Computed values

Compound & Case & Theory & Remark & Result \\
\hline
Ir(111)-(2×2) with 0.25 ML of O in fcc sites & Br atom (bonded to Si) of intact adsorbed SiBr4, surface concentration Γ = 0.98 nm⁻² & r²SCAN ΔSCF on r²SCAN+rVV10 geometries & its lab check passed, but had no case like this; at best metastable, as a reacted form is lower & Br 3d5/2 BE (vs. E$_{F}$, one-point calibration to experiment) 68.91 eV \\
adsorbed CH$_{3}$Br on Si-terminated Mo$_{5}$Si$_{3}$(110) & - & optB88-vdW//rev-vdW-DF2 & the same calculation in rev-vdW-DF2 missed its lab check on binding energies & Gibbs free energy change on adsorption (harmonic) at 200 °C and 10 Pa 0.51 eV; Gibbs free energy change on adsorption (harmonic) at 300 °C and 10 Pa 0.74 eV; Gibbs free energy change on adsorption (harmonic) at 400 °C and 10 Pa 0.96 eV \\